At the r²SCAN+rVV10 level, a C atom (in C5H9N2, which has no bond to the surface; bonded to H and 2 N) of reacted 1,3-dimethylimidazol-2-ylidene (turned into C5H9N2 (with H from the slab, with no bond to the surface)) on hydroxylated α-cristobalite SiO$_2$(101) (single silanols, 4.9 OH/nm²) (θ = 0.61 nm⁻²) (remark: other products may be lower) shows a bond length C-H of 1.09 Å, a bond length C-N of 1.33 Å and a height above the adsorbate-free surface's top heavy atom of 1.4 Å.